a bilayer of SnSSe (Se-Sn-S from the bottom) on GaSe in AbbA CaB stacking, sites lettered from the bottom, anions in capitals, strained to a common lattice by r²SCAN+rVV10 (remark: not checked against measurements) => relative energy (AbbA BcA stacking taken as zero) 3.83 meV per unit cell, interlayer spacing d (between the facing atomic planes) 3.263 Å, electrostatic potential offset between vacuum plateaus (top minus bottom) -311.1 mV, interlayer shear mode frequency in the rigid-layer approximation 13.6 cm^-1, LB mode frequency (rigid-layer approximation) 25.7 cm^-1, transferred electron density Δn (bottom layer → top layer) 0.43 ×10¹² cm⁻²